Simulation summary

[rev-vdW-DF2] the reaction Ru(acac)3* → Ru(acac)2* + acac* on Ru(10-15) precovered with 4.1 CH3 per nm², 1.69 nm² cell, acac: acetylacetonate: transition-state Ru–O bond length for the bond being broken = 2.79 Å, ν_imag of the transition state (magnitude, slab frozen) = 97 cm⁻¹, net Bader charge of the adsorbate at the transition state = -1.67 e, ZPVE correction to the forward barrier height = -0.06 eV